DFT results

TaCl5 adsorbed on hydroxylated bixbyite Y2O3(111), with 3.1 bridging OH per nm², coverage 0.52 per nm², intact / r2SCAN+rVV10 (remark: at best metastable, as a reacted form is lower in r2SCAN+rVV10; a bond of the surface opens) / min. d(Cl–Y), adsorbate Cl to surface Y 2.92 angstrom / min. d(Ta–O), adsorbate Ta to surface O 1.83 angstrom / maximum adsorption-induced Ta–Cl bond length change 0.159 angstrom